{"formula": "Zr₃SiO", "sg": "Cmcm", "case": "(100) surface plane, 5.2 Å film", "xc": "GGA-PBEsol", "average DOS within approximately ±0.2 eV of the Fermi level [states/eV per atom]": 0.635}
{"formula": "ordered Ta₀.₅Nb₁.₅Co₃Cu", "sg": "Cm", "case": "neutral antisite copper on the niobium sublattice (next to 10 Co, 2 Cu, 3 Nb and 1 Ta), 36-atom cell", "xc": "GGA-PBEsol", "average DOS within approximately ±0.4 eV of the Fermi level [states/eV per atom]": 1.225}
{"formula": "ScAl₂Si", "sg": "I4̄m2", "case": "lead on the silicon site, 20% Pb", "xc": "GGA-PBEsol", "average DOS within approximately ±0.4 eV of the Fermi level [states/eV per atom]": 0.370}
{"formula": "HfTi₅N₅", "sg": "P1̄", "case": "oxygen on the nitrogen site (site 1 of 3), 1 in 15", "xc": "GAM", "average DOS within approximately ±0.4 eV of the Fermi level [states/eV per atom]": 0.502}
{"formula": "CrNbCN", "sg": "R3m", "case": "neutral Nb-on-Cr antisite, 28-atom cell", "xc": "r²SCAN", "average DOS within approximately ±0.4 eV of the Fermi level [states/eV per atom]": 0.325, "spin polarisation near the Fermi level [%]": -2.13, "total spin magnetic moment of the cell [Bohr magnetons]": 10.23, "maximum spin magnetic moment on a single atom [Bohr magnetons]": 2.133}
{"formula": "Ga₂SiTe", "sg": "I4̄2d", "case": "phosphorus on the silicon site, 1 in 8", "xc": "HSE06", "energy of substitution [eV]": 0.08}
{"formula": "LaTiSb₂", "sg": "P4/nmm", "case": "neutral vacant lanthanum site, 32-atom cell, from the pure elements", "xc": "HSE06", "remark": "doubtful: it includes the strain energy of another functional's geometry", "energy of formation [eV]": 4.09}
{"formula": "ZrReSe₄", "sg": "C2/m", "xc": "LDA", "average DOS within approximately ±0.4 eV of the Fermi level [states/eV per atom]": 0.500}